Formula & System & Functional & Remark & H/D diffusivity ratio, DH/DD, at 100 °C & H/D diffusivity ratio, DH/DD, at 200 °C & H/D diffusivity ratio, DH/DD, at 300 °C & H/D diffusivity ratio, DH/DD, at 400 °C \\
\hline
hydrogen interstitial defect in amorphous In-Ga-Zn oxide of metal composition In:Ga:Zn = 2:1:2 & 161-atom sample no. 6 & r2SCAN + transition-state theory & a learned potential made the glass; not checked against measurements & 4.7 & 3.3 & 2.6 & 2.3 \\